The (100) face of CoZnInGa (P42nm) (NM calculation) was studied in r2SCAN, where its work function equals 4.17 eV.
Within r2SCAN, the (100) surface of Fe2CoNi (P2/m) is found to have a work function of 4.81 eV.